Simulation summary

W2Tc5Ge2 (I4/mmm)
functional: PBEsol
volume per atom: 14 Å^3/atom